| compound | case | method | remark | result |
|---|---|---|---|---|
| amorphous SiO2 with 4.1 OH per nm² | reaction O-H* + Hf(MeCp)2Me(OMe) → O-Hf(MeCp)2Me* + MeOH (Hf(MeCp)2Me(OMe) = methoxo(methyl)bis(methylcyclopentadienyl)hafnium) at a full inhibitor layer of (dimethylamino)trimethylsilane (bound by SiMe3(NMe2) + H* → SiC3H9* + C2H7N; 2.8 per nm²), less one molecule per cell,, 1.45 nm² cell | ωB97M-V//r²SCAN+rVV10 | not checked against measurements; an unconfirmed saddle; one patch of a glass that a learned potential made; the slab has a lower form | transition-state energy relative to the separated reactants -0.44 eV; activation barrier from the adsorbed state 0.70 eV; ETS(inhibited) − ETS(uninhibited), each at its best site 0.48 eV |
| amorphous Si3N4 with 4.3 NH2 and 4.3 NH per nm² | reaction N-H* + HfCl4 → N-HfCl3* + HCl at a full inhibitor layer of acetic acid (bound by AcOH + NH2* → C2H3O2* + NH3; 4.3 per nm²), 1.16 nm² cell | r²SCAN+rVV10 | not checked against measurements; its edge-sharing tetrahedra may be unusually reactive; one patch of a glass that a learned potential made; the slab has a lower form | transition-state energy relative to the separated reactants 0.35 eV; activation barrier from the adsorbed state 2.15 eV; ETS(inhibited) − ETS(uninhibited), each at its best site 1.64 eV; reaction energy before product desorption, relative to the separated reactants 0.32 eV; reaction energy from the separated reactants to the separated products 0.38 eV |
| clean tungsten (110) surface | reaction Hf(NMe2)4 → C8H23HfN4* + H* (by C-H scission; Hf(NMe2)4 = tetrakis(dimethylamido)hafnium) at a full inhibitor layer of CF3COOH (bound by CF3COOH → C2OF3* + O* + ½ H2; 3.4 per nm²), less one molecule per cell,, supercell area of 1.48 nm² | optB88-vdW//r²SCAN+rVV10 | not checked against measurements | transition-state energy relative to the separated reactants -1.41 eV; ETS(inhibited) − ETS(uninhibited), each at its best site 1.51 eV |
| clean copper (111) surface | reaction Hf(NMe2)4 → C8H23HfN4* + H* (by C-H scission; Hf(NMe2)4 = tetrakis(dimethylamido)hafnium) at a full inhibitor layer of butanethiol (bound by BuSH → C4H9S* + ½ H2; 6.1 per nm²), supercell area of 1.48 nm² | rev-vdW-DF2//r²SCAN+rVV10 | not checked against measurements; a surface atom is drawn up, over an unknown barrier; from a constrained structure, not a true saddle | transition-state energy relative to the separated reactants 3.49 eV; activation barrier from the adsorbed state 3.93 eV |